When a Ga atom (neighbours O at 1.90, 1.91, 1.95 and 2.04 Å; H at 1.58 Å; nearest metal Ga at 2.81 Å; 1.58 Å from the defect) at interstitial H (charge -1; as H on metal; nearest metals Ga at 1.6 Å, Zn at 2.0 Å, Zn at 2.4 Å, Ga at 3.1 Å and Zn at 3.1 Å) in amorphous InGaZnO4 generated with a cooling rate of 3 K/ps is calculated with HSE06 on r2SCAN geometries (remark: such values missed their lab check; a learned potential made the glass; usually not the lowest form at this charge; the sign means little, as η is near 1), the quadrupole coupling C_Q of ⁷¹Ga is -27.9 MHz and the field-gradient asymmetry η is 0.92.